Task: estimate the transition-state theory on rev-vdW-DF2//r2SCAN+rVV10 result for H2 adsorbed on a full inhibitor layer of butanoic acid (bound by nPrCOOH → C4H7O2* + ½ H2; 5.6 per nm²) on clean TiN(100) surface (in-plane cell area 1.78 nm²) (remark: r2SCAN+rVV10 missed its lab check on layers' densities and losses).
Answer: log10[k_des,mol (s⁻¹)] at 150 °C 12.4, log10[k_des,mol (s⁻¹)] at 250 °C 12.3, log10[k_des,mol (s⁻¹)] at 350 °C 12.3 and log10[k_des,mol (s⁻¹)] at 450 °C 12.2

Task: estimate the transition-state theory on optB88-vdW//r2SCAN+rVV10 result for trihydrido(trimethylamine)aluminium adsorbed on a full inhibitor layer of aniline (bound by aniline → C6H6N* + ½ H2; 5.4 per nm²) on clean Cu(111) (in-plane cell area 1.48 nm²) (remark: not checked against measurements; with estimated vibrations).
Answer: log10[k_des,mol (s⁻¹)] at 150 °C 12.5

Q: What does transition-state theory on rev-vdW-DF2//r2SCAN+rVV10 give for RuO4 adsorbed on (101) face of α-cristobalite (SiO2) bearing 4.9 OCH3 groups per square nanometer (in-plane cell area 1.63 nm²) (remark: not checked against measurements)?
A: The log10[k_des,mol (s⁻¹)] at 150 °C is 12.6.